## interface of BaZrO3 with SrSnO3, strained to BaSnO3 (001)
a dielectric-dependent hybrid + SOC results
remark: this method failed a lab check: barrier for electrons
electron barrier from the first layer into the second: -1.554 eV